Calculated properties

Hf4TiC5 (C2/m), Nb substituting for Hf (site 2 of 2), 1 in 12 by MACE-MPA-0 (machine-learned potential) => substitutional energy 0.76 eV
InGa<sub>2</sub>Sb<sub>3</sub> (indium gallium antimonide) (P3m1) by revPBE+D3 (remark: doubtful: it includes the strain energy of another functional's geometry) => enthalpy of formation -0.15 eV atom⁻¹
SiO<sub>2</sub> (Cc), (010) facet, 13.2 Å thick film by PBE+D3(BJ) => calculated band gap 1.49 eV [lab value: bulk SiO2 (phase not stated): band gap = 9.0 eV (300 K)]
perovskite KMgF3 (Pm-3m), Cs substituting for K, 1 in 7 by r2SCAN+D4 (remark: doubtful: it includes the strain energy of another functional's geometry) => substitutional energy 0.78 eV
YSc2In2N5 (R3m), Zr substituting for Y, 1 in 4 by DFT-PBE => lattice parameter along the a axis 3.312 Å, cell parameter along the c axis 39.84 Å, ⟨d<sub>NN</sub>⟩ (dopant site, 6-fold coordination) 2.289 Å, ΔV/V (per-atom volumes) -0.989 %
MgO (magnesium oxide), slab cut parallel to the (001) plane, approximately 8 Å thick by DFT-PBEsol => calculated band gap 3.80 eV
ScInTa<sub>2</sub>O<sub>8</sub> (scandium indium tantalum oxide) (Cm) by DFT-r2SCAN (remark: doubtful: the cell and its end members may not have kept one structure) => mixing enthalpy with respect to Cmc21 ScTaO<sub>4</sub> and Cmc21 InTaO<sub>4</sub> 10.84 meV atom⁻¹
Si<sub>7</sub>CGe<sub>6</sub> (P1), V<sub>Si</sub><sup>0</sup> center (site 5 of 7), 28 atoms per supercell, pure elements as reference by DFT (LDA) => energy of formation 2.56 eV
ordered InSb<sub>0.5</sub>P<sub>0.5</sub> (P-4m2) by DFT (LDA) => highest Gamma-point phonon wavenumber of the calculated cell 293.4 cm^-1, mixing enthalpy with respect to F-43m InSb and F-43m InP 48.41 meV atom⁻¹
InAlAsSb (Pmn21) by HSE06@PBE => calculated band gap 0.81 eV
GeSb<sub>2</sub>Se<sub>4</sub> (R3m) by rVV10 => calculated widest DOS gap near the Fermi level E<sub>F</sub> 0.267 eV, calculated energy separation between the highest filled and lowest empty states 0.267 eV
clinopyroxene MgGeO<sub>3</sub>, (001) facet, 10.2 Å thick film by DFT-PBEsol => E<sub>vac</sub> − E<sub>CBM</sub> 3.77 eV